Calculated properties

amorphous HfO2 film surface with an areal OH density of 6.7/nm², reaction C8H11O3Si* + H* → C8H12O3Si at a full inhibitor layer of trimethoxy(phenyl)silane (bound by SiPh(OMe)3 + H* → SiC8H11O2* + CH4O; 2.5 per nm²), in-plane cell area 1.19 nm² by HSE06-D3(BJ)//r2SCAN+rVV10 (remark: r2SCAN+rVV10 missed its lab check on layers' densities and losses; one patch of a glass that a learned potential made) => reaction energy to the adsorbed products 0.75 eV, reaction energy ΔE, products fully separated 2.23 eV, by-product desorption energy 1.48 eV
bare (100) face of TiN, reaction NiCp2 → Ni(C5H5)* + C5H5* (NiCp2 = bis(cyclopentadienyl)nickel), 1.16 nm² supercell, gas pressure 10 Pa by transition-state theory on r2SCAN+rVV10 (remark: this method missed its lab check on sticking probabilities; from a constrained structure, not a true saddle; the adsorbed molecule has a nearly broken bond; with estimated vibrations) => activation energy for reaction out of the adsorbed state from the Arrhenius equation at 250 °C 0.50 eV, log₁₀ of the Arrhenius prefactor for the surface reaction starting from the adsorbed state, in s⁻¹, at 250 °C 13.1, log10(k/s⁻¹) from the adsorbed state at 250 °C 8.3
amorphous SiO2 film surface with an areal OH density of 4.1/nm², bis(1-dimethylamino-2-propoxo)copper adsorbed on a full inhibitor layer of (dimethylamino)trimethylsilane (bound by SiMe3(NMe2) + H* → SiC3H9* + C2H7N; 2.8 per nm²), less one molecule per cell,, in-plane cell area 1.45 nm² by transition-state theory on HSE06-D3(BJ)//r2SCAN+rVV10 (remark: not checked against measurements; one patch of a glass that a learned potential made; the slab has a lower form; with estimated vibrations) => Arrhenius E_des for intact molecular desorption at 250 °C 1.01 eV, base-10 logarithm of the rate constant for desorption of the intact molecule in s⁻¹ at 150 °C 7.0, base-10 logarithm of the rate constant for desorption of the intact molecule in s⁻¹ at 250 °C 9.3, base-10 logarithm of the rate constant for desorption of the intact molecule in s⁻¹ at 350 °C 10.8